Calculated properties

elementary step CH3CH* + O* → CH3C* + OH* on Ru(10-11) by optB88-vdW//rev-vdW-DF2 (remark: not checked against measurements) → reaction energy (each species adsorbed separately) -0.33 eV